First-principles data

1. W3Co2Si (space group Fd-3m): r2SCAN density 14.75 g/cm³, cohesive energy 6.41 eV/atom, states at Fermi level 0.94 per eV per atom
2. Mn5VO8 (space group C2/m): r²SCAN+U density 4.79 g/cm³
3. CsLu(SO4)2 (space group P-3m1): r2SCAN density 3.82 g/cm³, cohesive energy 5.01 eV/atom
4. Sc6Be16Si7 (space group P-6): r2SCAN density 2.75 g/cm³, energy above competing phases 59 meV/atom, cohesive energy 4.41 eV/atom, states at Fermi level 0.31 per eV per atom
5. NbNI (space group P4/nmm): r²SCAN+D4 density 6.32 g/cm³, energy above competing phases 205 meV/atom, states at Fermi level 0.31 per eV per atom
6. CuOsO4 (space group P2/c): r2SCAN density 8.40 g/cm³, energy above competing phases 13 meV/atom, cohesive energy 4.86 eV/atom, states at Fermi level 0.31 per eV per atom
7. Ba2MnTaO6 (space group I4/mmm): r²SCAN+U density 7.48 g/cm³
8. CoTaO4 (space group I41md): r²SCAN+U density 7.70 g/cm³
9. Hf2MnRh (space group Fm-3m): PBE density 12.86 g/cm³, energy above competing phases 17 meV/atom, cohesive energy 6.13 eV/atom, states at Fermi level 0.40 per eV per atom
10. LiFe6Ge6 (space group P6/mmm): r2SCAN density 7.31 g/cm³, cohesive energy 4.16 eV/atom, states at Fermi level 0.409 per eV per atom [observed: LiFe6Ge6 (hexagonal, P6/mmm): density = 7.21 g/cm³ (directly measured, not X-ray density)]
11. ThCl2F2 (space group Pnma): r²SCAN+rVV10 density 5.57 g/cm³, energy above competing phases -5 meV/atom, cohesive energy 5.67 eV/atom
12. LiGaMo2O8 (space group P-1): PBEsol density 4.24 g/cm³ [observed: LiGaMo2O8 (phase not stated): density = 4.13 g/cm³ (single crystal)]
13. Zr6CoSb2 (space group P-62m): r2SCAN density 7.38 g/cm³, energy above competing phases -34 meV/atom, cohesive energy 5.49 eV/atom, states at Fermi level 0.66 per eV per atom
14. CsCd4Sb3 (space group Cmcm): r²SCAN+rVV10 density 6.25 g/cm³, energy above competing phases -3 meV/atom, cohesive energy 2.09 eV/atom
15. orthorhombic zinc tin nitride (space group Pna21): r2SCAN density 6.53 g/cm³, energy above competing phases -69 meV/atom, cohesive energy 3.64 eV/atom
16. CaMgVN3 (space group Cc): r2SCAN density 3.23 g/cm³, energy above competing phases 22 meV/atom, cohesive energy 5.07 eV/atom